Simulation summary

| Crystal | Functional | Remark | Diffusion activation energy along [001], including any defect formation [eV] | Diffusion activation energy along [1-20], including any defect formation [eV] | Minimum activation energy over directions, referenced to bulk diffusion [eV] | Minimum Q_gb plus segregation energy, relative to lattice diffusion [eV] |
|---|---|---|---|---|---|---|
| intergranular diffusion of Mn along the Σ5 (210)[001] symmetrical tilt boundary in fcc Cu | PBEsol | the same calculation in r2SCAN missed its lab check | 1.01 | 1.05 | -1.02 | -1.19 |